Simulation summary

formula; space group; theory; DOS within ~0.2 eV of EF [states/eV per atom]; spin polarisation in the vicinity of the Fermi level [%]; maximum site-projected spin moment [μB]
Mn2SiGe; P21; DFT-PBEsol; 0.684; -42.50; 1.081